r2SCAN run on amorphous ternary oxide containing indium and zinc in a mole ratio of 2 to 1, In atom (bonded to 6 O; 3.75 Å from the defect) at an O vacancy holding one H (charge +1; as H on metal; the missing O was bonded to 2 In and 2 Zn; nearest metals In at 2.1 Å, Zn at 2.2 Å, Zn at 2.6 Å, In at 2.6 Å and Zn at 3.3 Å) (remark: such values missed their lab check, which had only other elements; a learned potential made the glass) finished: ¹¹⁵In quadrupolar coupling constant C_Q = -230 MHz, quadrupole asymmetry parameter η = 0.41
LAK on r²SCAN geometries run on a-InGaZnO (In:Ga:Zn = 2:1:1), In atom (bonded to 5 O and 1 H; to 6 O without the defect; 1.83 Å from the defect) at interstitial H (charge -1; as H on metal; nearest metals Zn at 1.6 Å, In at 1.8 Å, In at 3.2 Å, In at 3.4 Å and Ga at 3.5 Å) (remark: such values missed their lab check, which had only other elements; a learned potential made the glass; usually not the lowest form at this charge; includes a lasting rearrangement of the glass) finished: ¹¹⁵In quadrupolar coupling constant C_Q = -126 MHz
r2SCAN run on amorphous In-Ga-Zn oxide (In:Ga:Zn = 1:1:4), In atom (bonded to 5 O; 3.80 Å from the defect) at interstitial H (charge +1; as a hydroxyl; nearest metals Zn at 2.3 Å, Zn at 2.5 Å, Zn at 2.5 Å, In at 2.6 Å and Ga at 2.7 Å) (remark: such values missed their lab check, which had only other elements; a learned potential made the glass) finished: ¹¹⁵In quadrupolar coupling constant C_Q = -269 MHz, quadrupole asymmetry parameter η = 0.63
LAK on r²SCAN geometries run on a-InGaZnO (In:Ga:Zn = 2:1:2), In atom (bonded to 5 O and 1 H; to 6 O without the defect; 2.12 Å from the defect) at an O vacancy holding one H (charge +1; as H on metal; the missing O was bonded to 3 In and 1 Ga; nearest metals Ga at 1.9 Å, In at 2.2 Å, In at 2.4 Å, In at 2.5 Å and Ga at 3.4 Å) (remark: such values missed their lab check, which had only other elements; a learned potential made the glass) finished: ¹¹⁵In quadrupolar coupling constant C_Q = -185 MHz
LAK on r²SCAN geometries run on a-InGaZnO (In:Ga:Zn = 2:3:1), In atom (bonded to 5 O at 2.13 to 2.18 Å), quenched sample no. 1, free of defects (remark: such values missed their lab check, which had only other elements; a learned potential made the glass) finished: ¹¹⁵In quadrupolar coupling constant C_Q = -149 MHz
r2SCAN run on amorphous ternary oxide containing indium and gallium in a mole ratio of 1 to 2, In atom (bonded to 5 O; to 6 O without the defect; 2.93 Å from the defect) at interstitial H (charge -1; as H on metal; nearest metals Ga at 1.5 Å, Ga at 2.1 Å, In at 2.8 Å, Ga at 2.8 Å and In at 2.9 Å) (remark: such values missed their lab check, which had only other elements; a learned potential made the glass; usually not the lowest form at this charge; the sign means little, as η is near 1) finished: ¹¹⁵In quadrupolar coupling constant C_Q = -237 MHz, quadrupole asymmetry parameter η = 0.90
HSE06 on r²SCAN geometries run on amorphous ternary oxide containing indium and gallium in a mole ratio of 3 to 1, In atom (bonded to 6 O at 2.10 to 2.33 Å), quenched sample no. 2, free of defects (remark: such values missed their lab check, which had only other elements; a learned potential made the glass) finished: ¹¹⁵In quadrupolar coupling constant C_Q = -167 MHz
r2SCAN run on amorphous form of In₂O₃, In atom (bonded to 6 O; 3.11 Å from the defect) at interstitial H (charge -1; as H on metal; nearest metals In at 1.9 Å, In at 2.0 Å, In at 2.8 Å, In at 2.8 Å and In at 3.1 Å) (remark: such values missed their lab check, which had only other elements; a learned potential made the glass; usually not the lowest form at this charge; includes a lasting rearrangement of the glass) finished: ¹¹⁵In quadrupolar coupling constant C_Q = 144 MHz, quadrupole asymmetry parameter η = 0.75
HSE06 on r²SCAN geometries run on a-InGaZnO (In:Ga:Zn = 10:1:1), In atom (bonded to 6 O at 2.07 to 2.33 Å), quenched sample no. 1, free of defects (remark: such values missed their lab check, which had only other elements; a learned potential made the glass) finished: ¹¹⁵In quadrupolar coupling constant C_Q = 160 MHz
LAK on r²SCAN geometries run on low-density amorphous InGaZnO₄ (5.53 g/cm³), In atom (bonded to 4 O; 3.16 Å from the defect) at an O vacancy (charge +2; the missing O was bonded to 1 In, 1 Ga and 1 Zn; nearest metals Zn at 2.4 Å, In at 2.5 Å, Ga at 2.7 Å, Zn at 3.0 Å and In at 3.2 Å) (remark: such values missed their lab check, which had only other elements; a learned potential made the glass) finished: ¹¹⁵In quadrupolar coupling constant C_Q = 273 MHz
HSE06 on r²SCAN geometries run on a-InGaZnO (In:Ga:Zn = 3:1:1), In atom (bonded to 6 O; 3.07 Å from the defect) at interstitial H (charge -1; as a hydroxyl; nearest metals In at 2.5 Å, Zn at 2.7 Å, In at 2.7 Å, In at 2.8 Å and In at 3.1 Å) (remark: such values missed their lab check, which had only other elements; a learned potential made the glass; it may ionize in a larger cell; metals trap two of the electrons, and in HSE06 such forms are almost never as stable as charge +1; includes a lasting rearrangement of the glass) finished: ¹¹⁵In quadrupolar coupling constant C_Q = 95 MHz
r²SCAN with semicore states run on amorphous In-Ga-Zn oxide (In:Ga:Zn = 2:2:1), In atom (bonded to 6 O at 2.13 to 2.59 Å), defect-free, quenched sample 8 (remark: such values missed their lab check, which had only other elements; a learned potential made the glass) finished: ¹¹⁵In quadrupolar coupling constant C_Q = 200 MHz
HSE06 on r²SCAN geometries run on amorphous ternary oxide containing indium and gallium in a mole ratio of 1 to 1, In atom (bonded to 4 O; 3.37 Å from the defect) at interstitial H (charge -1; as H on metal; nearest metals In at 1.8 Å, Ga at 2.3 Å, Ga at 2.9 Å, In at 3.0 Å and Ga at 3.2 Å) (remark: such values missed their lab check, which had only other elements; a learned potential made the glass; usually not the lowest form at this charge) finished: ¹¹⁵In quadrupolar coupling constant C_Q = -356 MHz
r2SCAN run on a-InGaZnO (In:Ga:Zn = 1:2:1), In atom (neighbours O at 2.07, 2.09, 2.14, 2.18 and 2.28 Å; nearest metal Ga at 2.88 Å; 2.44 Å from the defect) at interstitial H (charge +1; as a hydroxyl; nearest metals Zn at 2.4 Å, Ga at 2.4 Å, In at 2.4 Å, Ga at 2.8 Å and In at 2.8 Å) (remark: such values missed their lab check, which had only other elements; a learned potential made the glass) finished: ¹¹⁵In quadrupolar coupling constant C_Q = 309 MHz, quadrupole asymmetry parameter η = 0.86
HSE06 on r²SCAN geometries run on amorphous ternary oxide containing indium and zinc in a mole ratio of 5 to 1, In atom (bonded to 6 O at 2.04 to 2.49 Å), quenched sample no. 1, free of defects (remark: such values missed their lab check, which had only other elements; a learned potential made the glass) finished: ¹¹⁵In quadrupolar coupling constant C_Q = 251 MHz
HSE06 on r²SCAN geometries run on a-InGaZnO (In:Ga:Zn = 3:1:2), In atom (bonded to 6 O at 2.13 to 2.32 Å), quenched sample no. 1, free of defects (remark: such values missed their lab check, which had only other elements; a learned potential made the glass; the sign means little, as η is near 1) finished: ¹¹⁵In quadrupolar coupling constant C_Q = 87 MHz
LAK on r²SCAN geometries run on amorphous In-Ga oxide (In:Ga = 2:1), In atom (bonded to 6 O; 3.90 Å from the defect) at interstitial H (charge -1; as a hydroxyl; nearest metals Ga at 2.4 Å, In at 2.4 Å, Ga at 2.4 Å, In at 2.7 Å and Ga at 2.7 Å) (remark: such values missed their lab check, which had only other elements; a learned potential made the glass; the structure isn't a minimum in HSE06; metals trap two of the electrons, and in HSE06 such forms are almost never as stable as charge +1) finished: ¹¹⁵In quadrupolar coupling constant C_Q = -288 MHz
LAK on r²SCAN geometries run on a-InGaZnO (In:Ga:Zn = 4:1:1), In atom (bonded to 4 O; 3.48 Å from the defect) at interstitial H (charge +1; as a hydroxyl; nearest metals Ga at 2.5 Å, In at 2.5 Å, In at 2.5 Å, Zn at 2.7 Å and In at 3.3 Å) (remark: such values missed their lab check, which had only other elements; a learned potential made the glass; the sign means little, as η is near 1) finished: ¹¹⁵In quadrupolar coupling constant C_Q = -143 MHz
LAK on r²SCAN geometries run on a-InGaZnO (In:Ga:Zn = 2:1:3), In atom (bonded to 5 O; 3.54 Å from the defect) at an O vacancy holding one H (charge -1; as H on metal; the missing O was bonded to 1 In, 1 Ga and 2 Zn; nearest metals In at 1.9 Å, Ga at 1.9 Å, Zn at 2.4 Å, Zn at 2.4 Å and Zn at 3.4 Å) (remark: such values missed their lab check, which had only other elements; a learned potential made the glass; it may ionize in a larger cell; metals trap two of the electrons, and in HSE06 such forms are almost never as stable as charge +1) finished: ¹¹⁵In quadrupolar coupling constant C_Q = -298 MHz
LAK on r²SCAN geometries run on a-InGaZnO (In:Ga:Zn = 5:1:3), In atom (bonded to 6 O; 3.35 Å from the defect) at an O vacancy (charge +2; the missing O was bonded to 1 In, 1 Ga and 2 Zn; nearest metals Zn at 2.0 Å, Zn at 2.3 Å, In at 2.6 Å, Ga at 2.9 Å and Ga at 3.2 Å) (remark: such values missed their lab check, which had only other elements; a learned potential made the glass; includes a lasting rearrangement of the glass) finished: ¹¹⁵In quadrupolar coupling constant C_Q = -208 MHz
r2SCAN run on amorphous In-Ga-Zn oxide (In:Ga:Zn = 4:2:3), In atom (neighbours O at 2.14, 2.16, 2.16, 2.27 and 2.34 Å; H at 1.99 Å; nearest metal Ga at 3.12 Å; 1.99 Å from the defect) at an O vacancy holding one H (charge +1; as H on metal; the missing O was bonded to 3 In; nearest metals In at 2.1 Å, In at 2.2 Å, In at 2.4 Å, In at 3.1 Å and In at 3.2 Å) (remark: such values missed their lab check, which had only other elements; a learned potential made the glass) finished: ¹¹⁵In quadrupolar coupling constant C_Q = 169 MHz, quadrupole asymmetry parameter η = 0.82
r2SCAN run on amorphous ternary oxide containing indium and zinc in a mole ratio of 1 to 1, In atom (bonded to 6 O; to 5 O without the defect; 3.82 Å from the defect) at an O vacancy (charge +2; the missing O was bonded to 3 In and 1 Zn; nearest metals Zn at 2.1 Å, In at 2.2 Å, In at 2.5 Å, In at 2.7 Å and Zn at 3.4 Å) (remark: such values missed their lab check, which had only other elements; a learned potential made the glass) finished: ¹¹⁵In quadrupolar coupling constant C_Q = -292 MHz, quadrupole asymmetry parameter η = 0.21
LAK on r²SCAN geometries run on a-InGaZnO (In:Ga:Zn = 1:1:2), In atom (bonded to 4 O and 1 H; to 5 O without the defect; 1.80 Å from the defect) at an O vacancy holding two H (charge 0; as two H on metals; the missing O was bonded to 3 In and 1 Zn; nearest metals In at 2.1 Å, Zn at 2.3 Å, In at 2.5 Å, In at 2.6 Å and Zn at 3.4 Å) (remark: such values missed their lab check, which had only other elements; a learned potential made the glass; includes a lasting rearrangement of the glass) finished: ¹¹⁵In quadrupolar coupling constant C_Q = -199 MHz
LAK on r²SCAN geometries run on a-InGaZnO (In:Ga:Zn = 5:1:6), In atom (bonded to 6 O at 2.07 to 2.63 Å), quenched sample no. 3, free of defects (remark: such values missed their lab check, which had only other elements; a learned potential made the glass) finished: ¹¹⁵In quadrupolar coupling constant C_Q = -313 MHz